Calculated properties

Ag1 Cu2 Sn4 [No. 166] by PET-MAD-S 1.6 (machine-learned potential) → energy of formation 0.1 eV/atom
Ge1 Pd2 Si1 [No. 4], (100)-oriented surface, 9.8-Å-thick slab by DFT (PBEsol) → work function 4.6 eV
Sc3Si5 [P31m], Ge substituting for Si (6-fold site), 1 in 15 by r2SCAN-L → density of states within about 0.4 eV of the Fermi level 0.390 states/eV per atom
Hf3 In1 Zr3 [No. 176], Ge substituting for In, 1 out of 4 by DFT (PBEsol) → density of states within about 0.4 eV of the Fermi level 1.000 states/eV per atom
copper germanium sulphide [No. 44], (010)-oriented surface, 16.5-Å-thick slab by DFT (PBEsol) → density of states within about 0.2 eV of the Fermi level 0.080 states/eV per atom
B1 Cr2 Pt6 [No. 225] by MACE-MPA-0 (machine-learned potential) → bulk modulus 217 GPa
Ir4 Re1 [No. 87] by DFT (PBEsol) → bulk modulus 389 GPa
Ba2 H3 I1 [No. 164], neutral I-site vacancy, 24-atom simulation cell by TASK (remark: doubtful) → calculated widest gap near the Fermi level 1.829 eV
Mg3Y3Ir2Zn [P31m] by DFT (r2SCAN) → lattice constant a 7.338 Å, lattice constant c 4.045 Å
Cu1 Hf1 S3 Tl1 [No. 63], (110)-oriented surface, 10.6-Å-thick slab by DFT (LDA) (remark: doubtful: it includes the strain energy of another functional's geometry) → surface energy 0.7 J/m2
Cd1 Pb1 Se4 Sn2 [No. 66] by DFT (PBEsol) → energy of formation -0.5 eV/atom
Co3 In1 N1 [No. 221] by r2SCAN+rVV10 → density of states within about 0.4 eV of the Fermi level 0.409 states/eV per atom, spin polarisation near the Fermi level -53.10 %, largest spin moment on one atom 1.117 μB
Sb1 Se2 [No. 12], sheet, 2-layer-thick film by r2SCAN+D3(BJ) → hole mass (harmonic mean over directions) 0.361 m_e
Mn2 Si2 Y1 [No. 139], (100)-oriented surface, 3.8-Å-thick slab by HSE12 → density of states within about 0.2 eV of the Fermi level 0.353 states/eV per atom, largest spin moment on one atom 3.962 μB
Al2B4SbAs5 [Cm] by DFT (PBEsol) → mean distance from Al to its 4 nearest neighbours 2.449 Å
Gd2SCl4 [C2/c], (001) surface, 3.4 Å film by hybrid DFT (HSE06) → ionization energy 6.4 eV
Sr3Ta4O12 [Im-3] by DFT (r2SCAN) (remark: doubtful) → density of states within about 0.4 eV of the Fermi level 0.162 states/eV per atom
Ga1 La2 Ni2 [No. 127], Co substituting for Ni, 1 out of 12 by DFT (PBEsol) → substitution energy 0.5 eV
FeOsIn6 [Pmn21] by TM (remark: doubtful: the gap is so narrow that the bands may be inverted) → mean electron mass 0.73 m_e
Na1 P1 Se3 [No. 2], (100)-oriented surface, 5.9-Å-thick slab by PBEsol+D3(BJ) → ionization energy 5.5 eV
ZrCu5 [P6/mmm], neutral Cu vacancy (8-fold site), 36-atom cell by DFT (r2SCAN) → mean outward shift of the defect site's first shell of neighbours -0.152 Å, largest shift of a host atom 0.315 Å
Ba3CaNi [R-3m], Cu substituting for Ni, 1 in 7 by DFT (r2SCAN) → density of states within about 0.4 eV of the Fermi level 0.886 states/eV per atom
Ga4 Ni1 Sr2 Zn3 [No. 21] by WC → density of states within about 0.4 eV of the Fermi level 0.470 states/eV per atom
HfTiAuCu [P4mm] by DFT (r2SCAN) → volume 17 Å³/atom
Co3 Zn1 [No. 166], (11-20)-oriented surface, 6.3-Å-thick slab by hybrid DFT (HSE06) → net moment 1.4 μB/atom
F6 Ge1 Hg1 [No. 148], neutral interstitial Li atom, relative to the pure elements, supercell of 32 atoms by DFT (LDA) (remark: doubtful: it includes the strain energy of another functional's geometry) → defect formation energy -3.3 eV
SrCaPdGa [Amm2] by PET-OMat-S (machine-learned potential) → volume 28 Å³/atom
Ga1 Pd4 Sn3 Y2 [No. 115], neutral Sn-site vacancy (5-fold site), 30-atom simulation cell by DFT (r2SCAN) → density of states within about 0.4 eV of the Fermi level 0.508 states/eV per atom
Cs2NbClI5 [I4mm], F substituting for Cl, 1 in 4 by DFT (LDA) (remark: doubtful: it includes the strain energy of another functional's geometry) → substitution energy -1.7 eV
Al2 As3 In4 P3 [No. 146] by DFT (r2SCAN) → mean electron mass 0.11 m_e
Rh2 Sc1 Si2 [No. 139] by HSE03 → density of states within about 0.2 eV of the Fermi level 0.332 states/eV per atom
In1 Ru1 Zr6 [No. 148] by DFT (PBEsol) → lowest optical phonon at the zone centre (negative if imaginary) 91.92 cm⁻¹